When gaseous Hf(nPr)(OMe)3 is calculated with PBE0-D3(BJ), the Hf-C bond length (central atom to ligand) is 2.223 Å, the Hf-O bond length (central atom to ligand) is 1.911 Å, the intrinsic atomic orbital charge on the central Hf is 1.52 e and the central-atom Hf charge from Bader charge analysis is 2.56 e.
When vacancy-assisted Ag migration in tungsten carbide (WC) (space group P-6m2, No. 187) (on W's site, paired with a vacancy of W) is calculated with RPBE on r2SCAN geometries (remark: not checked against measurements; activation energies built on it missed their lab check), the migration energy in the (001) plane is 3.93 eV, the upper bound on the 3D migration barrier is 4.32 eV and the highest transition-state energy among the impurity hops, referenced to the ground-state impurity–vacancy complex is 2.56 eV.
We ran B2GP-PLYP-D3(BJ)//ωB97X-D3(BJ) on the dissociative (e,2e) reaction of gas-phase NbH<sub>4</sub> leading to neutral NbH<sub>3</sub> and the H⁺ ion (remark: not checked against measurements; a structure keeps a stray imaginary mode) and found that its minimum energy thermochemically required for the reaction at 0 K is 16.28 eV.
We ran RPBE//rev-vdW-DF2 on the reaction MoCp2Cl2* + BH2* → MoCp2Cl* + BH2Cl* on Mo(110) (remark: this method puts whole depositions too far uphill) and found that its ΔE of reaction with adsorbates at infinite separation is -1.72 eV.
When S substituting for one Pt atom at a depth of 2.3 Å in Pt(111) (S relaxes off the site) is calculated with rev-vdW-DF2 (remark: this method missed its lab check on pure metals), the S-for-Pt substitutional energy with μ(S) = E(H<sub>2</sub>S, gas) − E(H<sub>2</sub>, gas) and μ(Pt) = E(solid Pt) per atom is 0.47 eV and the E<sub>segr</sub> from a like site at 4.6 Å depth to this site (negative if exothermic) is -0.32 eV.
When dissociative electron capture by Si(NiPr<sub>2</sub>) to form Si + NiPr<sub>2</sub>⁻ in the gas phase is calculated with r2SCAN-D4//ωB97X-D3(BJ) (remark: not checked against measurements), the minimum energy thermochemically required for the reaction at 0 K is 3.08 eV.
When TiCl4 adsorbed on fluorinated anatase TiO2(001), with 4.7 terminal F per nm² (coverage 0.78 per nm², intact) is calculated with r2SCAN+rVV10 (remark: the real surface's reconstruction is left out), the q<sub>ads</sub> (Bader, net) is -0.01 e and the ΔE<sub>vac</sub> on adsorption is -0.10 eV.
We ran HSE06 on r2SCAN geometries on an O atom (bonded to 2 In and 1 Ga; 3.91 Å from the defect) at interstitial H (charge -1; as H on metal; nearest metals In at 1.8 Å, Zn at 2.0 Å, Ga at 2.9 Å, Ga at 3.0 Å and Ga at 3.2 Å) in amorphous form of InGaZnO<sub>4</sub> (remark: such values missed their lab check; a learned potential made the glass; usually not the lowest form at this charge; includes a lasting rearrangement of the glass) and found that its ¹⁷O NMR quadrupolar coupling parameter C_Q is -5.38 MHz.
We ran CCSD(T)//ωB97X-D3(BJ) on the gas-phase dissociation MnO2F → MnO2 + F (remark: not checked against measurements; some of this molecule's thresholds have a large triples correction; a ground state's spin is unsure; spin-contaminated) and found that its BDE at 0 K is 4.60 eV.
When an interstitial F atom in aluminum (Al) (space group Fm-3m, No. 225) (under 1 bar of F2, if no compound forms) is calculated with RPBE on rescaled r2SCAN geometries (remark: not checked against measurements; beyond the dilute limit, so only a formal value), the log10 of the fluorine solubility (atoms per host atom) at 100 °C is 19.7, the log10 of the fluorine solubility (atoms per host atom) at 400 °C is 9.3 and the log10 of the fluorine solubility (atoms per host atom) at 800 °C is 4.6.
We ran PBEsol on vacancy-mediated Al diffusion on the Au sublattice in face-centered cubic gold (path: the lowest for long-range travel) and found that its migration barrier E<sub>m</sub> is 0.46 eV.
We ran scalar-relativistic LDA on the Ge + Sb system (two neutral atoms in free space) (lowest electronic state found, relative to the separate atoms) (remark: not checked against measurements) and found that its pair potential V(r) at r = 0.7 Å is 778.1 eV, its pair potential V(r) at r = 0.8 Å is 474.1 eV, its pair potential V(r) at r = 0.9 Å is 287.7 eV, its pair potential V(r) at r = 1 Å is 175.9 eV, its pair potential V(r) at r = 1.1 Å is 109.5 eV and its pair potential V(r) at r = 1.2 Å is 69.17 eV.
When the complex formed by C substituting for N and Mg substituting for Si in β-silicon nitride (space group P6<sub>3</sub>/m, No. 176) (charge -1, on the N site with 3 Si at 1.73 Å, atom: Si with 3 N at 1.73 to 1.76 Å and 1 C at 1.82 Å, 1.8 Å from the defect) is calculated with PBEsol ΔSCF on r2SCAN geometries (remark: such values missed their lab check; the frozen core may make Si's shifts 10 to 20% too large), the ΔBE(Si 2p) vs. defect-free bulk is -0.87 eV.
When bond scission in CH<sub>3</sub>NH<sub>2</sub>* giving CH<sub>3</sub>* and NH<sub>2</sub>* on C49-TiSi<sub>2</sub>(021) terminated by Si atoms (lattice constants a < c < b) is calculated with optB88-vdW//rev-vdW-DF2 (remark: the same calculation in rev-vdW-DF2 missed its lab check), the activation energy (E<sub>a</sub>) relative to the adsorbed reactant state is 1.41 eV and the E<sub>TS</sub> − E(gas-phase reactant) is 0.41 eV.
When an O atom (bonded to 3 Al at 1.78 to 1.93 Å; 3.0 Å from the defect's centre; 5.3 Å into the amorphous Al2O3 from the interface at the Ga face (0001) of Al0.25Ga0.75N) at an O vacancy (charge +1; spin moment 1 μB; 4.8 Å into the amorphous Al2O3 from the interface at the Ga face (0001) of Al0.25Ga0.75N) in a stack of Al<sub>2</sub>O<sub>3</sub> on (0001)-oriented Al<sub>0.25</sub>Ga<sub>0.75</sub>N is calculated with PBEsol ΔSCF on HSE06 geometries (remark: atoms' shifts narrowly missed their lab check; one small model of the interface; the glass has partly ordered; atoms move off their sites), the initial-state contribution to the O 1s core-level shift relative to the mean line position inside defect-free amorphous Al<sub>2</sub>O<sub>3</sub> is 0.61 eV and the total minus initial-state O 1s BE shift, both measured from the mean line inside the amorphous Al<sub>2</sub>O<sub>3</sub> with the defect absent is -0.06 eV.
We ran HSE06 ΔSCF on r2SCAN+rVV10 geometries on a surface Si atom (bonded to 3 O and C; 1.7 Å below the surface's top heavy atom; one of 4 alike) of CH<sub>3</sub>-capped (101) facet of SiO<sub>2</sub> in the α-cristobalite phase with 4.9 Si–CH<sub>3</sub> bonds per nm² (remark: its lab check passed, but had no case like this) and found that its Si 2p3/2 CEBE (vs. vacuum, calibrated to one measured line) is 107.06 eV and its Si 2p3/2 chemical shift referenced to the substrate's own Si 2p3/2 line is -0.40 eV.